First-principles data

a-Si3N4 with 4.3 NH2/nm² and 4.3 NH/nm², reaction N-H* + Ru(EtCp)(dmpd) → N-Ru(EtCp)* + Hdmpd (Ru(EtCp)(dmpd) = (2,4-dimethylpentadienyl)(ethylcyclopentadienyl)ruthenium), 1.16 nm² of surface per supercell | HSE06-D3(BJ)//r²SCAN+rVV10 (remark: r2SCAN+rVV10 missed its lab check on barriers; crowded by its periodic images; its edge-sharing tetrahedra may be unusually reactive; one patch of a glass that a learned potential made; the saddle may be that of another motion; the slab has a lower form) | transition-state energy relative to the adsorbed state 1.33 eV | saddle-point energy relative to the isolated reactants 0.24 eV
Si(100)-(2×1):H with one H per dimer atom, reaction BuPO3H2 → O2P(OH)Bu* + H* (by O-H scission, opening one of the surface's Si-Si bonds; BuPO3H2 = butylphosphonic acid), 1.18 nm² of surface per supercell | rev-vdW-DF2//r²SCAN+rVV10 (remark: r2SCAN+rVV10 missed its lab check on barriers; a lower path may exist) | transition-state energy relative to the adsorbed state 1.05 eV | saddle-point energy relative to the isolated reactants 0.40 eV
α-AlF3(01-12) at the hexacoordinated surface site, ligand transfer F* + BCl3 → Cl* + BFCl2, which hands Cl to a top Al atom (originally bonded to 6 F; already with 2 Cl in place of as many F), periodic surface cell, 1.92 nm² in area | RPBE//r²SCAN+rVV10 (remark: r2SCAN+rVV10 missed its lab check on barriers; a higher saddle may lie on the way; the barrier may be largely the molecule's release from another site; this method's largest rise lies between other states) | intrinsic barrier from the adsorbed state 2.20 eV | ΔE_TS (relative to the separated reactants) 2.36 eV | reverse reaction barrier with the products still adsorbed 0.33 eV
H-terminated 4H-SiC(0001), reaction Al(CH3)3(g) + H* → Al(CH3)2* + CH4(g) (exchange with a surface group; the two bonds swap partners) at a surface Si atom, slab model with a 0.98 nm² lateral cell | r²SCAN+rVV10 (remark: not checked against measurements) | forward reaction barrier from the adsorbed state 1.57 eV | energy of the transition state above the separated reactants 1.19 eV | reverse activation barrier measured from the adsorbed final state 1.62 eV | overall reaction barrier, maximum energy rise from any state to a subsequent state, including product desorption 1.57 eV
amorphous SiO2 film surface with an areal OH density of 4.1/nm², reaction O-[C5H13O2Si]* + Hf(NEtMe)4 → O-Hf(NEtMe)3* + [C5H13O2Si]NEtMe (Hf(NEtMe)4 = tetrakis(ethylmethylamido)hafnium) at a full inhibitor layer of trimethoxy(propyl)silane (bound by Si(nPr)(OMe)3 + H* → SiC5H13O2* + CH4O; 2.8 per nm²), less one molecule per cell,, 1.45 nm² of surface per supercell | rev-vdW-DF2//r²SCAN+rVV10 (remark: not checked against measurements; crowded by its periodic images; one patch of a glass that a learned potential made; the slab has a lower form) | transition-state energy relative to the adsorbed state 2.37 eV
TiN(100) (clean surface), reaction triazole → C2H2N3* + H* (by N-H scission, with the H going to the surface's N; triazole = 1,2,4-triazole), 1.16 nm² of surface per supercell | r²SCAN+rVV10 (remark: this method missed its lab check on barriers) | transition-state energy relative to the adsorbed state 0.27 eV | saddle-point energy relative to the isolated reactants -0.88 eV
otherwise clean Si(001)-2×1, with one Sn atom as the first atom's partner in its dimer, reaction H* + H* → H2(g) (recombinative desorption) at neighbouring atoms of two dimers in one row (Si-H and Si-H), 2.36 nm² cell | HSE06-D3(BJ)//r²SCAN+rVV10 (remark: r2SCAN+rVV10 missed its lab check on barriers) | E_a 2.01 eV | reverse activation barrier measured from the adsorbed final state 0.32 eV
hydroxylated α-Al2O3(0001), with 5.1 terminal OH and 5.1 bridging OH per nm², etch step *Al + *OH + HF(g) → *Al-F + H2O(g) (HF turning OH into H2O), periodic surface cell, 1.37 nm² in area | HSE06-D3(BJ)//r²SCAN+rVV10 (remark: not checked against measurements) | intrinsic barrier from the adsorbed state 0.22 eV | ΔE_TS (relative to the separated reactants) -0.61 eV | reverse reaction barrier with the products still adsorbed 0.72 eV | overall activation energy with desorption included, taken as the largest climb from any state to a later one 0.83 eV
amorphous HfO2 film surface with an areal OH density of 6.7/nm², reaction C5H13O2Si* + H* → C3H8 + C2H6O2Si* at a full inhibitor layer of trimethoxy(propyl)silane (bound by Si(nPr)(OMe)3 + H* → SiC5H13O2* + CH4O; 2.5 per nm²), 1.19 nm² of surface per supercell | rev-vdW-DF2//r²SCAN+rVV10 (remark: r2SCAN+rVV10 missed its lab check on layers' densities and losses; one patch of a glass that a learned potential made) | E_a 2.09 eV | reaction energy with products adsorbed -0.23 eV | ΔE_rxn to the separated products 0.11 eV | desorption energy of the gaseous by-product 0.34 eV
otherwise Cl-covered Si(001)-2×1 with rebonded SB steps, reaction CH3* + H* → CH4(g) (recombinative desorption) at two neighbouring rebonded atoms at a step's foot (Ge-CH3 and Ge-H), 4.73 nm² cell | HSE06-D3(BJ)//r²SCAN+rVV10 with a CCSD(T) cluster correction (remark: r2SCAN+rVV10 missed its lab check on barriers; a state with two lone dangling bonds may have a lower, spin-polarized form) | E_a 2.75 eV | reverse activation barrier measured from the adsorbed final state 1.36 eV
bare W(110), reaction benzotriazole → C6H4N3* + H* (by C-H scission), 1.13 nm² cell | optB88-vdW//r²SCAN+rVV10 (remark: r2SCAN+rVV10 missed its lab check on barriers) | transition-state energy relative to the adsorbed state 0.72 eV | saddle-point energy relative to the isolated reactants -2.70 eV
Ru(0001) + 6.0 Cl nm⁻² (terrace), etch step *RuO2Cl + *Cl → RuO2Cl2(g) (the Ru is an adatom, and takes Cl from the terrace), periodic surface cell, 1.01 nm² in area | RPBE//r²SCAN+rVV10 (remark: not checked against measurements; its electronic state is in doubt; the saddle may be that of another motion) | E_a 0.04 eV | reverse reaction barrier with the products still adsorbed 0.10 eV | overall activation energy with desorption included, taken as the largest climb from any state to a later one 2.30 eV
bare Mo(110), reaction benzotriazole → C6H5N3* (with its ring open), 1.12 nm² cell | rev-vdW-DF2//r²SCAN+rVV10 (remark: r2SCAN+rVV10 missed its lab check on barriers) | transition-state energy relative to the adsorbed state 0.12 eV | saddle-point energy relative to the isolated reactants -3.59 eV
GaSb(110) surface without adsorbates, reaction Be (adatom) + Ga (top layer) → Be (top layer) + Ga (adatom) (an adatom's exchange into the top layer), slab model with a 1.58 nm² lateral cell | RPBE//r²SCAN+rVV10 (remark: not checked against measurements) | E_a 0.08 eV | activation energy for the back reaction 0.82 eV
bare Al(111) facet, reaction RuCp2 → Ru(C5H5)* + C5H5* (dissociative adsorption), slab model with a 1.10 nm² lateral cell | r²SCAN+rVV10 (remark: this method missed its lab check on barriers; a higher saddle may lie on the way) | forward reaction barrier from the adsorbed state 1.23 eV | energy of the transition state above the separated reactants 0.68 eV | activation energy for the back reaction 2.06 eV | overall reaction barrier, maximum energy rise from any state to a subsequent state 1.23 eV